{"compound": "wurtzite GaN", "space_group": "P63mc", "system": "As on N's site next to Fe on Ga's site, charge 0, spin 5/2, about C3v symmetry, nucleus: Ga with 3 N at 1.93 to 1.94 Å and 1 As at 2.27 Å, 3.8 Å from the atom with the most spin, mean of 3 alike", "method": "PBEsol on HSE06 geometries", "C_Q(⁶⁹Ga) [MHz]": 6.49, "local spin population from Voronoi analysis [electrons]": 0.033}
{"compound": "monoclinic Ga₂O₃", "system": "Be_{Ga}–F_{O}, charge +1, spin 1/2, on the Ga site with 4 O at a mean 1.84 Å and the O site with 3 Ga at a mean 1.91 Å, about C1 symmetry, nucleus: Ga with 4 O at 1.82 to 1.87 Å, 3.38 Å from the atom with the most spin", "method": "DD-PBE0 on HSE06 geometries", "C_Q(⁶⁹Ga) [MHz]": 21.0, "local spin population from Voronoi analysis [electrons]": -0.002}